Simulation summary

- Sn5SbTe4 (I4/mmm), (1 1 0) slab: r2SCAN+rVV10 workfunction 4.35 eV
- Sc2Pt4Al3 (Cmce), (0 2 1) slab: r²SCAN workfunction 4.46 eV
- Zr4Al5 (I4/mmm), (001) surface: r²SCAN workfunction 3.76 eV
- Zr5Al3N (P63/mcm), (10-12) slab: r²SCAN workfunction 4.01 eV
- Pt4Au5 (I4/mmm), (1 0 0) slab: r²SCAN workfunction 5.21 eV
- gamma''-NbNi3 (I4/mmm), (1 1 2) slab, NM calculation: r²SCAN workfunction 4.80 eV
- Sn4SbTe3 (R-3m), (01-15) slab: r2SCAN+rVV10 workfunction 4.52 eV
- Sc2MgO (R-3m), (10-14) surface: r²SCAN workfunction 3.32 eV
- La3Mg4Si4 (Immm), (013) surface: r²SCAN workfunction 2.45 eV
- Ti4Ta2C5 (C2/m), (1 0 -1) slab: r²SCAN workfunction 3.76 eV
- Ti3SnN2 (P63/mmc), (0001) surface: r²SCAN workfunction 4.90 eV
- Ba6Ag2Zn (Fmmm), (0 1 0) slab: r²SCAN workfunction 2.76 eV
- Sc2NiAs (P21/m), (0 1 2) slab: r2SCAN+rVV10 workfunction 3.70 eV
- Nb3Mo (Fm-3m), (210) surface: r²SCAN workfunction 3.94 eV
- Co5Ni3 (Cmmm), (2 2 1) slab: r²SCAN workfunction 4.99 eV
- Y2Mn5Co12 (R-3m), (10-11) slab: r²SCAN workfunction 3.71 eV